Within DFT (PBEsol), vanadium at a substitutional site in copper (remark: this method missed its lab check) is found to have a formation energy relative to the unstrained crystal at -1.5% hydrostatic volume strain of 48 meV, a formation energy relative to the unstrained crystal at +1.5% hydrostatic volume strain of -46 meV, a change in defect formation energy at -2% biaxial strain in the (111) plane of 73 meV, a change in defect formation energy at +2% biaxial strain in the (111) plane of -84 meV, a formation energy relative to the unstrained crystal at -1% strain under [100] uniaxial stress of 3 meV and a formation energy relative to the unstrained crystal at +1% strain under [100] uniaxial stress of -8 meV.
H2S adsorbed on Ge(110)-(1×1)-H with monolayer H termination of the top Ge atoms (not dissociated, surface concentration 0.74E14 cm-2) was studied in r2SCAN+rVV10, where its net QTAIM charge of the adsorbate equals 0.00 e and its vacuum-level change caused by the adsorbate equals -0.01 eV.
gaseous ZnCpMe (name: (cyclopentadienyl)(methyl)zinc) was studied in PBE0-D3(BJ)//ωB97X-D3(BJ) (remark: not checked against measurements), where its vertical ionization energy equals 8.55 eV and its ionization energy (adiabatic, cation rearranged) equals 8.02 eV.
Within r2SCAN on HSE06 geometries, Ti incorporated on the Zr sublattice (Ti_Zr) in monoclinic zirconia (P2_1/c) (charge +2, spin 1, about C1 symmetry, nucleus: Zr with 7 O at 2.02 to 2.33 Å, 2.33 Å from the atom with the most spin) (remark: hardly checked against measurements for such a metal; a lower, rearranged state exists; the isotropic part is numerically unsure by about 3 MHz; the isotropic part lacks core polarization; in a test radical the isotropic part was over 25% off the all-electron value) is found to have an isotropic hyperfine parameter a for zirconium-91 of 8.10 MHz.
the second transition state in the aqueous oxidation of the Ge-Ge bond of GeHF2-GeH3 (a cluster model of germanium) by H2O2 (3 further explicit waters, etchant at 1 mol/L, multistep oxidation; at this point: Ge-O forms, Ge-Ge breaks, O-O breaks and H transfer) was studied in ωB97M-V/SMD//B3LYP-D4, where its Wiberg bond index of the Ge–Ge bond to the leaving group equals 0.71, its IAO net charge q(Ge) of the central atom equals 1.21 e and its IAO charge on the leaving Ge equals 0.32 e.
Within ωB97M-V/C-PCM//B3LYP-D4, the aqueous cleavage of the Sc-O bond of ScF2(H2O)-OSc(OH)2(H2O) (a cluster model of Sc2O3) by HF with H3O⁺ (3 further explicit waters, etchant at 1 mol/L, its parts already together, an alternative to the lowest path found, a path on which the metal first binds the new group) (remark: this method missed its lab check; the metal has fewer neighbors than in many solids, so may react far more easily than its film; the metal may hold too few waters; ωB97M-V's barriers on metals are below measured ones; forms with a further bridge, which can be much lower, were left out) is found to have a largest free energy barrier at 25 °C measured from the reactants or any preceding minimum of 60.9 kJ/mol.
an intact O2 molecule in the interstitial space of amorphous In–Ga–Zn oxide (In/Ga/Zn = 1/2/1) (cavity-adjacent position occupied in the 0 charge state by spin-triplet O2, both O atoms uncoordinated by metal, εF at the CBM, chemical potential taken from O2 gas) was studied in DFT (r2SCAN) (remark: a learned potential made the glass; not checked against measurements, and a related check on crystals missed; without dispersion; one site in one model), where its charged-state formation energy (q = 0) equals 0.39 eV and its charged-state formation energy (q = -1) equals -0.15 eV.
Within ωB97M-V//r2SCAN+rVV10, SiH3(NMe2) adsorbed on 4H-SiC(0001), with one H on each top Si atom (not dissociated, surface concentration 1.02E14 cm-2) (remark: not checked against measurements) is found to have an Ead (negative values indicate attraction to the surface) of -0.43 eV.
Sb incorporated on the Al sublattice (Sb_Al) in alpha-alumina (R-3c) (orientational average, Sb in an off-center position, net defect charge -2, free-carrier scattering omitted) was studied in PBEsol (partly with r2SCAN force constants) + T-matrix and Boltzmann transport (remark: the same calculation in r2SCAN missed its lab check on dopants that give free carriers; the defect's scattering is probably a little low; may not be converged in the phonon mesh; the change in the bonds probably reaches beyond the atoms calculated), where its defect concentration at which κ_latt(300 K) is 10% below its defect-free value equals 1.2e+19 cm⁻³ and its defect concentration at which κ_latt(300 K) is 50% below its defect-free value equals 1.9e+20 cm⁻³.
A C atom (in C6H17HfN2O; bonded to 2 H, N and C; one of 2 alike) of the adsorbed product of the step O-Hf(NEtMe)3* + H2O → O-Hf(NEtMe)2(OH)* + HNEtMe (earlier: Hf(NEtMe)4 binds at O-H and loses NEtMe as HNEtMe) on surface-hydroxylated m-HfO2(-111) (2.3 OH_t and 2.3 OH_br per nm²) (at a coverage of 0.76/nm²) was studied in r2SCAN ΔSCF on r2SCAN+rVV10 geometries (remark: its lab check passed, but had no case like this; the product may have lower forms), where its C 1s binding energy (referenced to the vacuum level of the adsorbate-free surface, calibrated to one measured line) equals 290.76 eV.
a free pair of neutral chromium and barium atoms (lowest-lying state found, unrestricted orbitals) was studied in scalar-relativistic CCSD(T) (remark: unlike r2SCAN's), where its Nα − Nβ at R = 1.3 Å equals 2 and its Nα − Nβ at R = 2.6 Å equals 6.
Within transition-state theory on HSE06-D3(BJ)//r2SCAN+rVV10, the reaction Cl* + BuSH → SBu* + HCl (BuSH = butanethiol) on α-cristobalite SiO2(101) slab terminated with chlorine at 4.9 atoms/nm² (supercell area 1.63 nm², p_gas = 10 Pa) (remark: r2SCAN+rVV10 missed its lab check on sticking probabilities) is found to have an Arrhenius activation energy Ea with the adsorbed state as initial state, T = 250 °C of 1.42 eV, a log10 of the first-order rate constant for reaction of the adsorbed species, in s⁻¹, at 250 °C of -2.2, a log10 kr (reverse reaction, kr in s⁻¹) at 250 °C of 0.4 and a lg of the reactive collision probability at the surface at 250 °C of -15.5.
the reaction SiH3OC(CH3)(CHC(CH3)(O))* → acac* + SiH3* on Si-terminated CoSi2(111) (acac: acetylacetonate) was studied in harmonic transition-state theory on rev-vdW-DF2 (remark: this method missed its lab check on barriers), where its base-10 logarithm of the per-site reverse rate constant in s⁻¹ at 300 °C and unit coverages equals 1.5 and its log10 of the reaction probability per gas-surface collision at 300 °C equals -1.3.
Within hybrid DFT (HSE06), an interstitial N atom (N_i) in bixbyite indium oxide (Ia-3) (charge +1, spin 1, about C1 symmetry, nucleus: In with 5 O at 2.08 to 2.20 Å and 1 N at 2.25 Å, 2.25 Å from the atom with the most spin) (remark: the isotropic part lacks core polarization) is found to have a Fermi contact hyperfine parameter a of ¹¹⁵In of 18.2 MHz and a ¹¹⁵In dipolar hyperfine coupling T (A∥ = A_iso + 2T) of 10.8 MHz.
the fourth intermediate in the aqueous cleavage of the Si-O bond of SiF3-OB(OH)2 (a cluster model of borosilicate glass) by H3PO4 (3 further explicit waters, etchant at 1 mol/L, associative path; at this point: adduct) was studied in ωB97M-V/SMD//B3LYP-D4, where its Si–O(leaving group) Wiberg bond index equals 0.27, its IAO net charge q(Si) of the central atom equals 1.96 e and its IAO charge on the leaving O equals -0.67 e.
Within r2SCAN+rVV10 with PBEsol's Born charges and ε∞, Te-substituted anatase TiO2 (1 Te on Ti sites per 8 formula units) (stress-free, space group Cm, the ideal anatase cell's axes a ≤ b, single domain at 0 K and fixed strain) (remark: this method missed its lab check; functionals disagree on whether it's polar; the cell is polar, so this may be a frozen ferroelectric's response) is found to have a smallest eigenvalue of the static dielectric tensor of 25.1, an intermediate principal value of the static permittivity tensor of 63.1 and an ε_static (largest eigenvalue) of 65.5.